Calculated properties

Crystal; Space group; Case; Method; Remark; Formation energy per atom [eV atom⁻¹]; measured
Hf3ZrTi2N6; C2/m, monoclinic; -; r2SCAN; -; -1.96; -
InAsSTe2; -; two-dimensional (2D) nanosheet; PET-OMAD-S (machine-learned potential); -; -0.07; -
NiAgIn; P63/mmc, hexagonal; -; PBEsol; doubtful: it includes the strain energy of another functional's geometry; 0.19; -
ZnIn2SiO6; P-6m2, hexagonal; -; r2SCAN; -; -1.91; -
rock-salt LaAs; -; -; PBE; -; -1.57; formation enthalpy = -73 kcal/mol (NaCl structure)
Cd3SeTe2; P63mc, hexagonal; -; LDA; -; -0.29; -
LaTiSc2O6; R32, rhombohedral; -; PBEsol; -; -3.25; -
SrMg2Bi2; P-3m1; -; SevenNet-l3i5 (machine-learned potential); -; -0.56; -
MnPtNi6; Fm-3m, cubic; -; PET-OMat-S (machine-learned potential); -; -0.10; -
TiVO4; Pmmm, orthorhombic; -; PBE; -; -2.68; -
NbSnS3Se; P3m1, trigonal; -; PBE+rVV10L; doubtful: it includes the strain energy of another functional's geometry; -0.67; -
cubic perovskite BaNbO3; Pm-3m; -; SevenNet-l3i5 (machine-learned potential); -; -2.76; -